Calculated properties

PW91 run on monoclinic PbBa2GeF12 in C2/m finished: average electron effective mass = 1.35 m0
DFT-PBE run on tetragonal TiHfS4 in P-4m2 (remark: doubtful: the gap is so narrow that the bands may be inverted) finished: average electron effective mass = 0.14 m0
DFT (LDA) run on monoclinic SnGe3Si2N8 in Pm, under biaxial strain of +1% in the (001) plane finished: average electron effective mass = 0.32 m0
DFT-r2SCAN run on tetragonal SnSi4Ge5 in I-4, uniaxial strain ∥ [100]: +1% (remark: doubtful) finished: average electron effective mass = 0.26 m0
SCAN run on Bi2Te3, 2D sheet finished: average electron effective mass = 0.11 m0
DFT-PBEsol run on gamma-Si3N4 in Fd-3m, -1.2% biaxial strain in the (001) plane finished: average electron effective mass = 0.38 m0 [experiment: Si3N4 (amorphous): electron mass 0.5 m_e (film, approximate value)]
r2SCAN+rVV10 run on rhombohedral Na2SbNbO6 in R-3 finished: average electron effective mass = 0.54 m0
DFT (LDA) run on monoclinic Ge4SSe2Te in Pm (remark: doubtful) finished: average electron effective mass = 0.23 m0
vdW-DF-cx run on orthorhombic AlGa3B2N6 in Amm2, external pressure of 1 GPa finished: average electron effective mass = 0.32 m0
PBE+D3(BJ) run on monoclinic Sn4S7Se in Cm (remark: doubtful) finished: average electron effective mass = 0.37 m0
GFN1-xTB (tight binding) run on hexagonal Mo3WS8 in P-6m2, under biaxial strain of +1% in the (0001) plane (remark: doubtful: it relaxed to a cell whose proportions differ from the given one's by over 8%) finished: average electron effective mass = 0.84 m0
RPBE run on orthorhombic ZnMgCl4 in Cmmm finished: average electron effective mass = 0.40 m0
DFT-PBEsol run on Ga5Al3P4As4 in R3m, +2% biaxial strain in the (10-10) plane finished: average electron effective mass = 0.08 m0
DFT-r2SCAN run on orthorhombic Ca2Sr2As2O in Cmm2 finished: average electron effective mass = 0.30 m0
r2SCAN+rVV10 run on tetragonal WSe3 in P4/ncc, -1.5% equibiaxial strain in (001), other strain components zero finished: average electron effective mass = 0.30 m0
DFT (LDA) run on rhombohedral Ta2LiKO6 in R3 finished: average electron effective mass = 0.90 m0
LAK run on BiSnSbTe4, 2D sheet finished: average electron effective mass = 0.13 m0
DFT-PBEsol run on Ag3AsSe3 in R3c finished: average electron effective mass = 0.39 m0
DFT-PBEsol run on α-Sr3P2O8 in R-3m, uniaxial strain ∥ [11-20]: -1% finished: average electron effective mass = 0.44 m0
DFT (LDA) run on PbZnSe2 in P3m1 (remark: doubtful: the gap is so narrow that the bands may be inverted) finished: average electron effective mass = 0.34 m0
PBE+D3(BJ) run on rhombohedral GeC in R-3m finished: average electron effective mass = 0.29 m0
DFT (LDA) run on SrAl2ZrO6 in I-42m, at 5 GPa finished: average electron effective mass = 1.24 m0
DFT-PBEsol run on orthorhombic ZrPbO3 in Pnma finished: average electron effective mass = 0.38 m0
DFT-PBEsol run on rhombohedral Ga3AlO6 in R3, under biaxial strain of -1.5% in the (0001) plane finished: average electron effective mass = 0.26 m0
DFT-PBEsol run on rhombohedral NbTaLi2O6 in R3 (remark: doubtful) finished: average electron effective mass = 1.23 m0
DFT-PBE run on orthorhombic VInCs4P4 in I222 (remark: doubtful: the gap is so narrow that the bands may be inverted) finished: average electron effective mass = 2.14 m0
r2SCAN+D3(BJ) run on orthorhombic BiCuTe2 in Pnma finished: average electron effective mass = 0.30 m0
DFT-PBE run on tetragonal InScY2N4 in I-4m2, under biaxial strain of +4.5% in the (001) plane finished: average electron effective mass = 0.37 m0
DFT (LDA) run on trigonal InY2N3 in P-3m1 finished: average electron effective mass = 0.27 m0
DFT-PBE run on orthorhombic ZrHfSr2O6 in Pmm2 finished: average electron effective mass = 0.58 m0
DFT-PBE run on cubic Li5PO in F-43m finished: average electron effective mass = 0.13 m0
DFT-r2SCAN run on monoclinic InCu2ScO4 in C2/m, uniaxial strain ∥ [001]: +0.75% finished: average electron effective mass = 0.53 m0